We ran r²SCAN on LaAg₂Al in Pnma and found that its main component V_zz of the EFG tensor at La is -7.51 ×10²¹ V/m², its asymmetry parameter η of the La EFG tensor is 0.42, its La quadrupolar coupling constant C_Q (absolute value) is 37.4 MHz, its highest nuclear quadrupole resonance frequency of lanthanum is 7.87 MHz, its main component V_zz of the EFG tensor at Ag is 8.27 ×10²¹ V/m² and its asymmetry parameter η of the Ag EFG tensor is 0.98.

We ran r²SCAN on Zr2Co15Ni2 in R-3m and found that its main component V_zz of the EFG tensor at Zr is 4.46 ×10²¹ V/m², its asymmetry parameter η of the Zr EFG tensor is 0.00, its Zr quadrupolar coupling constant C_Q (absolute value) is 19.0 MHz, its highest nuclear quadrupole resonance frequency of zirconium is 5.69 MHz, its main component V_zz of the EFG tensor at Ni is 0.99 ×10²¹ V/m² and its asymmetry parameter η of the Ni EFG tensor is 0.00.

We ran r2SCAN+rVV10 on C12H8N2O9P2VZn2 in P-1 and found that its main component V_zz of the EFG tensor at V is 6.90 ×10²¹ V/m², its asymmetry parameter η of the V EFG tensor is 0.10, its V quadrupolar coupling constant C_Q (absolute value) is 8.67 MHz and its highest nuclear quadrupole resonance frequency of vanadium is 1.86 MHz.

When TiRuSi in Pnma is calculated with r²SCAN, the main component V_zz of the EFG tensor at Ti is -2.27 ×10²¹ V/m², the asymmetry parameter η of the Ti EFG tensor is 0.43, the Ti quadrupolar coupling constant C_Q (absolute value) is 13.6 MHz, the highest nuclear quadrupole resonance frequency of titanium is 2.85 MHz, the main component V_zz of the EFG tensor at Ru is 3.24 ×10²¹ V/m² and the asymmetry parameter η of the Ru EFG tensor is 0.88.